Calculated properties

Crystal	Case	Method	Remark	Minimum non-bonding separation of adsorbate C from surface Cl [angstrom]	Largest change in C-C bond length on adsorption [angstrom]	Largest change in carbon-hydrogen bond length on adsorption [angstrom]
C2H2 on Si(100)-(2×1) with each dimer atom capped by a single Cl	molecular adsorption, coverage 0.85 nm⁻²	r2SCAN+rVV10	at best metastable, as a reacted form is lower in r2SCAN+rVV10	3.57	0.001	0.001